Compound, System, Method, Remark, Result
amorphous SiO2 with 1.4 × 10¹⁴ free OH groups/cm², "etch step (*O)3Si(OH) + HF(g) + NH3(g) → (*O)3SiF + H2O(g) + NH3(g) (HF replacing OH, with NH3 as the proton's relay), at the Si that starts bonded to O at 1.62, O at 1.64, O at 1.64 and O at 1.66 Å, whose 1.62 Å bond breaks, 1.45 nm² cell", RPBE//r2SCAN+rVV10, "not checked against measurements; one patch of a glass that a learned potential made; one site of one small amorphous model; the surface is metastable, as it has a lower form", co-adsorption energy of both molecules before reaction (negative if bound) -1.15 eV
amorphous HfO2 bearing 6.7 fluorine atoms per square nanometer, "surface Hf atom (bonded to 3 O and 3 F, and to O of the adsorbate; 2.7 Å below the adsorbate-free surface's top heavy atom) beside intact adsorbed MeOH, coverage 0.84 per nm²", HSE06 ΔSCF on r2SCAN+rVV10 geometries, "its lab check passed, but had no case like this; one small patch, and a learned potential made the glass; the surface is metastable, as it has a lower form; a bond of the surface opens; less sure for a transition metal in a compound", core-level Hf 4f7/2 binding-energy shift (relative to the substrate's own line) 0.71 eV
In-Ga-O in the amorphous phase (In:Ga at. ratio 1:2), "O atom (bonded to 1 In and 2 Ga; 3.43 Å from the defect) at interstitial H (charge +1; as a hydroxyl; nearest metals Ga at 2.4 Å, Ga at 2.5 Å, In at 3.0 Å, Ga at 3.2 Å and Ga at 3.3 Å)", HSE06 on r2SCAN geometries, such values missed their lab check; a learned potential made the glass; includes a lasting rearrangement of the glass, quadrupole coupling C_Q of ¹⁷O 4.07 MHz
"hydroxylated α-Al2O3(0001), with 5.1 terminal OH and 5.1 bridging OH per nm²", "recoil ejection of Al(OH) from the surface, kick along the outward normal to the group Al(OH) as a whole, which has 3 Al-O bonds to the surface and whose Al lies 2.31 Å below the highest atom, 1.37 nm² cell at 0 K, one trajectory after a recoil of 14.98 eV", r2SCAN molecular dynamics, -, largest displacement in the slab (as the Al(OH) comes clear) 0.54 Å
H-covered AlN(0001), "reaction N2H4(g) + H* → N2H3* + H2(g) (exchange with a surface group; the molecule's H atom bonds to the surface group's H atom, and the rest of the molecule stays on the surface) at a surface Al atom, H on three top atoms in four, 1.00 nm² cell", rev-vdW-DF2//r2SCAN+rVV10, not checked against measurements; includes a rearrangement of the surface, adsorption energy before reaction (negative if bound) -3.29 eV